Crystal & Space group & System & Functional & Remark & ΔE_sub [eV] \\
\hline
BaPtAs2O8 & P-3 & molybdenum replacing arsenic, on 1 of 6 sublattice sites & HSE06 & doubtful: it includes the strain energy of another functional's geometry & -1.3 \\
Zn3Mo2O9 & P21/m & As substituting for Mo (site 2 of 2), 1 in 4 & HSE06 & doubtful: it includes the strain energy of another functional's geometry & 5.2 \\
Hf2TaS5Te & P3m1 & selenium replacing sulfur (site 4 of 5), on 1 of 20 sublattice sites & rev-vdW-DF2 & doubtful: it includes the strain energy of another functional's geometry & 0.6 \\
NbNiSi & P4/nmm & indium replacing silicon, on 1 of 8 sublattice sites & PET-OMAD-S (machine-learned potential) & doubtful: the cell isn't fully relaxed & 3.0 \\
Mg2HgS3 & Fdd2 & antimony replacing mercury, on 1 of 4 sublattice sites & MACE-MPA-0 (machine-learned potential) & - & 1.0 \\
Ba3SnN & Pm-3m & In substituting for Sn, 1 in 8 & rev-vdW-DF2 & - & 0.8 \\
wurtz-stannite Ag2CdSiS4 & - & bismuth replacing silicon, on 1 of 4 sublattice sites & r2SCAN+D3(BJ)-ATM & - & 2.8 \\
CdZnO2 & Cm & Ga substituting for Cd (site 4 of 4), 1 in 8 & SG4 & - & -2.0 \\
Ru5Rh2Al7 & P2/m & zinc replacing aluminum (site 3 of 4), on 1 of 14 sublattice sites & PET-OMAD-S (machine-learned potential) & - & 1.6 \\
chalcopyrite CuGaTe2 & I-42d & Au substituting for Ga, 1 in 8 & rev-vdW-DF2 & doubtful: it includes the strain energy of another functional's geometry & 1.1 \\
ordered Sr0.5Ca0.5Si2 & I-4m2 & sodium replacing calcium, on 1 of 5 sublattice sites & PET-OMat-S (machine-learned potential) & - & 1.5 \\
Cu10Sn3 & P63/m & aluminum replacing tin, on 1 of 6 sublattice sites & GGA-PBEsol & doubtful & -0.7 \\